crystal & space group & functional & remark & computed minimum direct band gap [eV] \\
\hline
HoK$_{3}$Si$_{3}$O$_{9}$ & Pmn2$_{1}$ & hybrid DFT (HSE06) & 4f levels left out & 5.49 \\